Calculated properties

MnCu₅ (Cmmm) by r²SCAN+rVV10 => V/N 11.9 Å3/atom
GaGeO₃ (P3̄1m), uniaxial strain ∥ [112̄0]: -1.2% by SevenNet-0 (machine-learned potential) => V/N 13.0 Å3/atom
ScAgSeTe (R-3m) by r²SCAN => V/N 24.9 Å3/atom
Na₄CuNCl₂ (Immm) by PBEsol => V/N 21.6 Å3/atom